Calculated properties

- MgZnNiF6 in P-31c: r²SCAN+U electron density of states mass 33 m_e, effective density of conduction states at 300 K 4.8e+21 per cm³, distance to the next conduction band of its spin 0.01 eV, hole mass 7.9 m_e, hole density of states mass 17 m_e, effective density of valence states at 300 K 1.7e+21 per cm³
- Ba2Cu2AlF12 in P-1: r²SCAN quadrupole coupling size (Cu) 40.8 MHz, highest NQR line (Cu) 20.6 MHz, field gradient Vzz (Al) -1.70 ×10²¹ V/m², field gradient's asymmetry (Al) 0.09, quadrupole coupling size (Al) 6.04 MHz, highest NQR line (Al) 1.81 MHz
- Rb2FePu3O12 in C2/m: r²SCAN net magnetic moment 0.6 μB per atom
- Ir2Al9 in P21/c: r²SCAN elastic constant (C11) 249 GPa, elastic constant (C12) 77.0 GPa, elastic constant (C13) 51.5 GPa, elastic constant (C22) 249 GPa, elastic constant (C23) 68.4 GPa, elastic constant (C33) 231 GPa
- MoZn3 in P63/mmc: r²SCAN mean Bader basin volume (Mo) 16.4 Å³, mean Bader basin volume (Zn) 13.2 Å³
- CsKMoBr6 in P312: r²SCAN+U+rVV10 nearest neighbours (Mo–Br) 2.56 Å, nearest neighbours (K–Br) 3.25 Å, nearest neighbours (Cs–Br) 3.53 Å
- K4NpS5 in I4/m: r²SCAN+rVV10 electron mass (along c) 1.2 m_e
- ZnIn2Se4 in P3m1: r²SCAN+rVV10 hole mass (in the ab plane) 0.50 m_e
- BaY2MnS5 in I4/mcm: r²SCAN nearest neighbours (Mn–S) 2.33 Å, nearest neighbours (Y–S) 2.70 Å, nearest neighbours (Ba–S) 3.37 Å
- La2CoGe in P21/m: r²SCAN mean spins with what they induce (Co) 0.95 μB
- La8AgZn2 in C2/m: r²SCAN mean Bader charge (La) 0.62 e, mean Bader charge (Ag) -1.72 e, mean Bader charge (Zn) -1.61 e
- C13H11NO5S in P-1: r²SCAN+rVV10 theoretical band gap 3.2 eV